DFT results

r²SCAN predicts that Li2Rh2P (space group P4/mbm) has an average Bader volume of Li of 3.6 Å3, an average Bader volume of Rh of 23.6 Å3 and an average Bader volume of P of 18.9 Å3.
r²SCAN predicts that Y2HfCo9 (space group R-3m) has an average Bader volume of Y of 14.1 Å3, an average Bader volume of Hf of 14.7 Å3 and an average Bader volume of Co of 14.0 Å3.
r²SCAN predicts that Zr2Cu4Zn5 (space group Fmmm) has an average Bader volume of Zr of 15.8 Å3, an average Bader volume of Cu of 15.3 Å3 and an average Bader volume of Zn of 14.9 Å3.
r²SCAN gives FePd4PtP (space group P4/mmm) an average Bader volume of Fe of 10.6 Å3, an average Bader volume of Pd of 15.5 Å3, an average Bader volume of Pt of 18.3 Å3 and an average Bader volume of P of 12.2 Å3.
r²SCAN gives ScNi2In (space group Fm-3m) an average Bader volume of Sc of 10.3 Å3, an average Bader volume of Ni of 15.9 Å3 and an average Bader volume of In of 18.1 Å3.
r²SCAN gives Sr3Si5 (space group P-62m) an average Bader volume of Sr of 20.2 Å3 and an average Bader volume of Si of 28.6 Å3.
r2SCAN+rVV10 predicts that LaTe (space group P63/mmc) has an average Bader volume of La of 25.4 Å3 and an average Bader volume of Te of 43.6 Å3.
r²SCAN predicts that Mg2RuSn (space group P63/mmc) has an average Bader volume of Mg of 6.9 Å3, an average Bader volume of Ru of 35.5 Å3 and an average Bader volume of Sn of 28.0 Å3.
r²SCAN predicts that Ba2Mg3Sn4 (space group C2/m) has an average Bader volume of Ba of 30.3 Å3, an average Bader volume of Mg of 8.9 Å3 and an average Bader volume of Sn of 47.1 Å3.
r²SCAN predicts that TiVGeC (space group P63mc) has an average Bader volume of Ti of 9.2 Å3, an average Bader volume of V of 9.2 Å3, an average Bader volume of Ge of 19.8 Å3 and an average Bader volume of C of 11.9 Å3.
r²SCAN gives Zn2AsCl (space group I-42d) an average Bader volume of Zn of 16.6 Å3, an average Bader volume of As of 30.8 Å3 and an average Bader volume of Cl of 29.1 Å3.
r²SCAN gives TlMnTiS3 (space group Cmcm) an average Bader volume of Tl of 27.9 Å3, an average Bader volume of Mn of 11.8 Å3, an average Bader volume of Ti of 9.8 Å3 and an average Bader volume of S of 25.5 Å3.
r2SCAN+rVV10 predicts that CsErS2 (space group R-3m) has an average Bader volume of Cs of 34.3 Å3, an average Bader volume of Er of 15.0 Å3 and an average Bader volume of S of 31.2 Å3.
r²SCAN gives AgSb (space group C2/m) an average Bader volume of Ag of 21.0 Å3 and an average Bader volume of Sb of 27.8 Å3.
r²SCAN gives Ti2FeGa3 (space group P63/mmc) an average Bader volume of Ti of 12.1 Å3, an average Bader volume of Fe of 14.9 Å3 and an average Bader volume of Ga of 16.2 Å3.
r2SCAN+U predicts that NiCr2Ti3(PO4)6 (space group P1) has an average Bader volume of Ni of 8.6 Å3, an average Bader volume of Cr of 11.9 Å3, an average Bader volume of Ti of 6.8 Å3, an average Bader volume of P of 2.8 Å3 and an average Bader volume of O of 15.2 Å3.